near-interface carbon interstitial in SiO2/4H-SiC(1-100), 1.0 Å past interface 1 into the amorphous SiO2, for q = +2 bound to 1 C + 1 O, for q = -2 bound to 1 O
functional: DFT-HSE06
remark: one site in one model; one charge is only metastable; includes a wider rearrangement of the stack; its rebonding leaves an atom further out short of a bond; this method missed its lab check
(+2/+1) charge transition level above the VBM of 4H-SiC: -0.19 eV
E_CBM − ε(+2/+1) in 4H-SiC: 3.32 eV
thermodynamic transition level ε(+2/+1) relative to the valence band maximum of amorphous SiO2: 1.99 eV
E_CBM(a-SiO2) − ε(+2/+1): 5.48 eV
(-1/-2) charge transition level above the VBM of 4H-SiC: 3.47 eV
E_CBM − ε(-1/-2) in 4H-SiC: -0.33 eV